Task: estimate the r²SCAN result for Ag2RhF6 [No. 14].
Answer: states at the Fermi level 0.45 per eV per atom

Task: estimate the r²SCAN result for LiEuGe2 [No. 62].
Answer: states at the Fermi level 0.58 per eV per atom